First-principles data

[RPBE] CuAl2 in I4/mcm, No. 140, Ar on Al's site near Al on Cu's site (remark: not checked against measurements): formation energy relative to that of off-center Ar on Cu's site = -1.43 eV